DFT results

HSE06 (partly with r²SCAN force constants) + T-matrix and Boltzmann transport predicts that Si on the In site (SiIn) in ZnInGaO₄ [R3m] (ordered structure, charge state +1, phonon-carrier scattering neglected, defect concentration 1×10²⁰ cm⁻³, directionally averaged) (remark: the same calculation in r2SCAN missed its lab check on dopants that give free carriers; the defect's scattering is probably a little low; the real, disordered material conducts heat much less well) has a LTC at 300 K with the defect modelled solely by changes in interatomic force constants of 23.4 W m-1 K-1.

PBEsol (partly with r²SCAN force constants) + T-matrix and Boltzmann transport gives La on the Si site (LaSi) in 4H-SiC (polytype 4H, cubic (k) Si site, charge state -1, direction-averaged, carrier scattering of phonons omitted) (remark: the same calculation in r2SCAN missed its lab check on dopants that give free carriers; the defect's scattering is probably a little low; rough, as it's largely extrapolated to long waves; from a small supercell, whose images affect the defect strongly) a phononic thermal conductivity at 300 K with 1 × 10²¹ defects per cubic centimetre of 33.2 W m-1 K-1.

r²SCAN + T-matrix and Boltzmann transport gives a substitutional Sb dopant (SbC) in C [Fd3̄m] (zero net charge, N↑ − N↓ = 1) (remark: this method missed its lab check; leaves out scattering by the defect's spin or reorientation; rough, as its electronic state depends on the k-points; the force constants are rough; sensitive to a small gap between the defect's levels) a lattice thermal conductivity at 300 K for a defect concentration of 1 × 10¹⁷ cm⁻³ of 2300 W m-1 K-1, a κL at 300 K with 1 × 10¹⁸ defects/cm³ of 2090 W m-1 K-1, a κL at 300 K with 1 × 10¹⁹ defects/cm³ of 1320 W m-1 K-1 and a κL at 300 K with 1 × 10²⁰ defects/cm³ of 395 W m-1 K-1.

HSE06 (partly with r²SCAN force constants) + T-matrix and Boltzmann transport gives Fe on the Ga site (FeGa) in wurtzite GaN (1×10^20 uncharged defects per cm³, each with 5 unpaired electrons) (remark: the same calculation in r2SCAN missed its lab check; leaves out scattering by the defect's spin or reorientation) a 300 K lattice thermal conductivity k⊥c of 221 W m-1 K-1 and a lattice thermal conductivity along the c axis at 300 K of 215 W m-1 K-1.

r²SCAN + T-matrix and Boltzmann transport gives Pb on the Ga site (PbGa) in ZB GaAs (+1 charge state, 1 × 10²⁰ defects per cm³, excluding phonon scattering by free carriers) (remark: this method missed its lab check on dopants that give free carriers; the defect's scattering is probably a little low) a lattice thermal conductivity at 300 K with a boundary scattering length of 20 nm of 5.78 W m-1 K-1, a lattice thermal conductivity at 300 K with a boundary scattering length of 100 nm of 11.0 W m-1 K-1 and a lattice thermal conductivity at 300 K with a boundary scattering length of 1000 nm of 17.4 W m-1 K-1.

PBEsol (partly with r²SCAN force constants) + T-matrix and Boltzmann transport gives Y on the Sn site (YSn) in rutile SnO₂ [P4₂/mnm] (q = -1, defect density 1×10²⁰ cm⁻³, without phonon-carrier scattering, orientational average) (remark: the same calculation in r2SCAN missed its lab check on dopants that give free carriers; the defect's scattering is probably a little low) a lattice thermal conductivity at 300 K with a boundary scattering length of 20 nm of 9.92 W m-1 K-1, a lattice thermal conductivity at 300 K with a boundary scattering length of 100 nm of 17.9 W m-1 K-1 and a lattice thermal conductivity at 300 K with a boundary scattering length of 1000 nm of 27.0 W m-1 K-1.

r²SCAN + T-matrix and Boltzmann transport predicts that As on the Al site (AsAl) in zinc-blende AlP (charge-neutral) (remark: this method missed its lab check) has a lattice thermal conductivity at 300 K for a defect concentration of 1 × 10¹⁷ cm⁻³ of 105 W m-1 K-1, a κL at 300 K with 1 × 10¹⁸ defects/cm³ of 100 W m-1 K-1, a κL at 300 K with 1 × 10¹⁹ defects/cm³ of 78.3 W m-1 K-1, a κL at 300 K with 1 × 10²⁰ defects/cm³ of 37.3 W m-1 K-1 and a phononic thermal conductivity at 300 K with 1 × 10²¹ defects per cubic centimetre of 11.6 W m-1 K-1.

PBEsol (partly with r²SCAN force constants) + T-matrix and Boltzmann transport gives Fe on Al's site in wurtzite AlN [P63mc] (charge +1, 4 unpaired electrons, no free-carrier scattering, averaged over directions) (remark: the same calculation in r2SCAN missed its lab check on dopants that give free carriers; the defect's scattering is probably a little low; leaves out scattering by the defect's spin or reorientation; the force constants are rough; sensitive to a small gap between the defect's levels) a lattice thermal conductivity at 300 K for a defect concentration of 1 × 10¹⁷ cm⁻³ of 312 W m-1 K-1, a κL at 300 K with 1 × 10¹⁸ defects/cm³ of 304 W m-1 K-1, a κL at 300 K with 1 × 10¹⁹ defects/cm³ of 249 W m-1 K-1, a κL at 300 K with 1 × 10²⁰ defects/cm³ of 123 W m-1 K-1 and a phononic thermal conductivity at 300 K with 1 × 10²¹ defects per cubic centimetre of 38.9 W m-1 K-1.

HSE06 (partly with r²SCAN force constants) + T-matrix and Boltzmann transport predicts that As on the Zn site (AsZn) in wurtzite ZnO (q = +1, defect density 1×10²⁰ cm⁻³, without phonon-carrier scattering, orientational average) (remark: the same calculation in r2SCAN missed its lab check on dopants that give free carriers; the defect's scattering is probably a little low) has a lattice thermal conductivity at 300 K with a boundary scattering length of 20 nm of 8.02 W m-1 K-1, a lattice thermal conductivity at 300 K with a boundary scattering length of 100 nm of 12.7 W m-1 K-1 and a lattice thermal conductivity at 300 K with a boundary scattering length of 1000 nm of 18.1 W m-1 K-1.

PBEsol (partly with r²SCAN force constants) + T-matrix and Boltzmann transport predicts that interstitial Ni in α-Al2O3 [R-3c] (charge +2, 2 unpaired electrons, no free-carrier scattering, averaged over directions) (remark: the same calculation in r2SCAN missed its lab check on dopants that give free carriers; the defect's scattering is probably a little low; leaves out scattering by the defect's spin or reorientation) has a lattice thermal conductivity at 300 K for a defect concentration of 1 × 10¹⁷ cm⁻³ of 36.4 W m-1 K-1, a κL at 300 K with 1 × 10¹⁸ defects/cm³ of 36.3 W m-1 K-1, a κL at 300 K with 1 × 10¹⁹ defects/cm³ of 35.2 W m-1 K-1, a κL at 300 K with 1 × 10²⁰ defects/cm³ of 28.3 W m-1 K-1 and a phononic thermal conductivity at 300 K with 1 × 10²¹ defects per cubic centimetre of 15.0 W m-1 K-1.

r²SCAN + T-matrix and Boltzmann transport predicts that a substitutional As dopant (AsGe) in alpha-Ge (+1 charge state, 1 × 10²⁰ defects per cm³, excluding phonon scattering by free carriers) (remark: this method missed its lab check on dopants that give free carriers) has a κL (300 K, defect mass perturbation only) of 60.4 W m-1 K-1 and a LTC at 300 K with the defect modelled solely by changes in interatomic force constants of 57.9 W m-1 K-1.

r²SCAN + T-matrix and Boltzmann transport gives Li at an interstitial site (Liᵢ) in c-Si (+1 charge state, 1 × 10²⁰ defects per cm³, excluding phonon scattering by free carriers) (remark: this method missed its lab check on dopants that give free carriers) a lattice thermal conductivity at 300 K with a boundary scattering length of 20 nm of 15.3 W m-1 K-1, a lattice thermal conductivity at 300 K with a boundary scattering length of 100 nm of 36.1 W m-1 K-1 and a lattice thermal conductivity at 300 K with a boundary scattering length of 1000 nm of 73.1 W m-1 K-1.

r²SCAN + T-matrix and Boltzmann transport predicts that Sb on the Ga site (SbGa) in alpha-Ga₂O₃ (q = +2, defect density 1×10²⁰ cm⁻³, without phonon-carrier scattering, orientational average) (remark: this method missed its lab check on dopants that give free carriers) has a κL (300 K, defect mass perturbation only) of 15.6 W m-1 K-1.

HSE06 (partly with r²SCAN force constants) + T-matrix and Boltzmann transport predicts that Fe on the In site (FeIn) in bixbyite In₂O₃ [Ia3̄] (S6-symmetric In site, charge +2, 3 unpaired electrons, no free-carrier scattering, 1e20 defects/cm³) (remark: the same calculation in r2SCAN missed its lab check on dopants that give free carriers; leaves out scattering by the defect's spin or reorientation; the change in the bonds probably reaches beyond the atoms calculated) has a κL (300 K, defect mass perturbation only) of 12.5 W m-1 K-1.

r²SCAN + T-matrix and Boltzmann transport gives B on the Mg site (BMg) in MgO [Fm3̄m] (q = 0, 1 unpaired e⁻, off-site B, n_def = 1 × 10²⁰ cm⁻³) (remark: this method missed its lab check; leaves out scattering by the defect's spin or reorientation) a κL (300 K, defect mass perturbation only) of 51.4 W m-1 K-1 and a LTC at 300 K with the defect modelled solely by changes in interatomic force constants of 39.5 W m-1 K-1.

PBEsol (partly with r²SCAN force constants) + T-matrix and Boltzmann transport gives Fe on the Si site (FeSi) in β-Si₃N₄ (orientation-averaged, defect charge -1, spin moment 5 μB, concentration 1·10²⁰ cm⁻³, neglecting scattering by free electrons and holes) (remark: the same calculation in r2SCAN missed its lab check on dopants that give free carriers; the defect's scattering is probably a little low; leaves out scattering by the defect's spin or reorientation; this method makes the pure crystal's conductivity far too high) a LTC at 300 K with the defect modelled solely by changes in interatomic force constants of 99.7 W m-1 K-1.

PBEsol (partly with r²SCAN force constants) + T-matrix and Boltzmann transport gives B on Zn's site in zinc-blende ZnSe [F-43m] (charge +1, no free-carrier scattering, 1e20 defects/cm³) (remark: the same calculation in r2SCAN missed its lab check on dopants that give free carriers; the defect's scattering is probably a little low) a LTC at 300 K with the defect modelled solely by changes in interatomic force constants of 15.3 W m-1 K-1.

r²SCAN + T-matrix and Boltzmann transport gives H at an interstitial site (Hᵢ) in hexagonal InN (+1 charge state, excluding phonon scattering by free carriers, isotropic average) (remark: this method missed its lab check on dopants that give free carriers; the defect's scattering is probably a little low; rough, as an atom is too loosely held to be harmonic) a lattice thermal conductivity at 300 K for a defect concentration of 1 × 10¹⁷ cm⁻³ of 118 W m-1 K-1, a κL at 300 K with 1 × 10¹⁸ defects/cm³ of 116 W m-1 K-1, a κL at 300 K with 1 × 10¹⁹ defects/cm³ of 105 W m-1 K-1, a κL at 300 K with 1 × 10²⁰ defects/cm³ of 63.8 W m-1 K-1 and a phononic thermal conductivity at 300 K with 1 × 10²¹ defects per cubic centimetre of 24.5 W m-1 K-1.

HSE06 (partly with r²SCAN force constants) + T-matrix and Boltzmann transport predicts that Cu on the In site (CuIn) in zinc-blende InP [F4̄3m] (-2 charge state, 1 × 10²⁰ defects per cm³, excluding phonon scattering by free carriers) (remark: the same calculation in r2SCAN missed its lab check on dopants that give free carriers; the change in the bonds probably reaches beyond the atoms calculated) has a κL (300 K, defect mass perturbation only) of 48.9 W m-1 K-1.

PBEsol (partly with r²SCAN force constants) + T-matrix and Boltzmann transport predicts that interstitial Zn in BN [F-43m] (charge +2, no free-carrier scattering, 1e20 defects/cm³) (remark: the same calculation in r2SCAN missed its lab check on dopants that give free carriers; the defect's scattering is probably a little low; from a small supercell, whose images affect the defect strongly) has a lattice thermal conductivity at 300 K with a boundary scattering length of 20 nm of 50.3 W m-1 K-1, a lattice thermal conductivity at 300 K with a boundary scattering length of 100 nm of 107 W m-1 K-1 and a lattice thermal conductivity at 300 K with a boundary scattering length of 1000 nm of 167 W m-1 K-1.

PBEsol (partly with r²SCAN force constants) + T-matrix and Boltzmann transport predicts that Al at an interstitial site (Alᵢ) in zinc-blende Ge₀.₅Si₀.₅ (ordered structure, +1 charge state, electron-phonon scattering neglected) (remark: the same calculation in r2SCAN missed its lab check on dopants that give free carriers; from a small supercell, whose images affect the defect strongly; the real, disordered material conducts heat much less well) has a lattice thermal conductivity at 300 K for a defect concentration of 1 × 10¹⁷ cm⁻³ of 109 W m-1 K-1, a κL at 300 K with 1 × 10¹⁸ defects/cm³ of 107 W m-1 K-1, a κL at 300 K with 1 × 10¹⁹ defects/cm³ of 97.6 W m-1 K-1, a κL at 300 K with 1 × 10²⁰ defects/cm³ of 61.8 W m-1 K-1 and a phononic thermal conductivity at 300 K with 1 × 10²¹ defects per cubic centimetre of 26.6 W m-1 K-1.

HSE06 (partly with r²SCAN force constants) + T-matrix and Boltzmann transport gives P on Hf's site in monoclinic HfO2 [P21/c] (charge -1, P relaxed off the site, no free-carrier scattering, 1e20 defects/cm³, axes a < b < c) (remark: the same calculation in r2SCAN missed its lab check on dopants that give free carriers; the defect's scattering is probably a little low; the host's anharmonic force constants fit less well than usual) a lattice thermal conductivity along the a axis at 300 K of 11.2 W m-1 K-1, a κL along b at 300 K of 11.9 W m-1 K-1 and a phonon thermal conductivity normal to the (001) plane at 300 K of 9.65 W m-1 K-1.